First-principles data

Formula	Symmetry	Case	Functional	Remark	Result
zincblende GeSi	F-43m, No. 216	Li-for-Si substitution (Li_Si), chemical potentials referenced to the elemental phases	hybrid DFT (HSE06)	not checked against measurements	defect formation energy with E_F halfway between the VBM and CBM 2.35 eV; most stable charge state with the Fermi level at midgap -1 e; charge-state +1 formation energy (E_F at the VB maximum) 2.50 eV; charge-state 0 formation energy (E_F at the VB maximum) 2.55 eV; charge-state -1 formation energy (E_F at the VB maximum) 2.90 eV; charge-state -2 formation energy (E_F at the VB maximum) 3.57 eV
β-Si3N4	P63/m, No. 176	Al-for-Si substitution (Al_Si), chemical potentials referenced to the elemental phases	r²SCAN with HSE06 band edges	not checked against measurements	defect formation energy with E_F halfway between the VBM and CBM -0.60 eV; most stable charge state with the Fermi level at midgap -1 e